At the HSE06 level, SrGeTeO6 (P312) shows a calculated direct band gap of 5.32 eV and a calculated electronic band gap Eg with SOC included of 5.13 eV.